At the DFT-r2SCAN level, CdBe₅S₅Se [P3m1] shows a minimum optical phonon frequency ω_min at the Γ point (imaginary modes negative) of 47.83 1/cm, a mean clamped-ion dielectric constant of 5.233, a mean long-wavelength refractive index of 2.288 and a birefringence (ne − no) of 0.068.
According to DFT-HSE06, TiAl₂Si [I4/mmm] (in the ZrAl₂Si lattice) has a near-Fermi-level density of states (DOS, window half-width ≈ 0.2 eV) of 0.377 states/eV per atom and a ⟨vF⟩ of 4.558 10⁵ m/s.
According to LC-ωPBE, cadmium telluride (ε_biax = -2% in the (111) plane) has a theoretical lowest direct band-gap energy E_dir of 6.028 eV. In the lab, unstrained CdTe (zincblende, F-43m) shows a band gap of 1.4 eV.
At the OFR2 level, Hf2GaN [R3m] (at 7.5 GPa) shows a cell volume per atom of 14.6 A^3/atom.
According to DFT-HSE06, Na₂YBiTe₄ [P2/m] (ε_biax = +1% in the (100) plane) has a theoretical band gap of 1.83 eV.
According to r2SCAN+rVV10, Ti₂Se₃Te [P-6m2] has a cell volume per atom of 23.6 A^3/atom.
At the SOGGA level, Pd₇Sn [Fm-3m] shows a cell volume per atom of 14.9 A^3/atom.
At the PET-OMat-S (machine-learned potential) level, NiCu₃ [P4/mmm] shows a cell volume per atom of 11.5 A^3/atom.
At the HSE06+D3(BJ) level, N [C2/c] (at 8 GPa) shows a cell volume per atom of 12.8 A^3/atom.
According to evGW@r2SCAN, In₇AlP₈ [F-43m] has a theoretical lowest direct band-gap energy E_dir of 1.724 eV.
According to rMS-RPBEl, LaSc2Mg3 [P4/mmm] has a cell volume per atom of 26.4 A^3/atom.
According to HSE03, VMo₅ [Cmmm] has a minimum optical phonon frequency ω_min at the Γ point (imaginary modes negative) of 179.0 1/cm.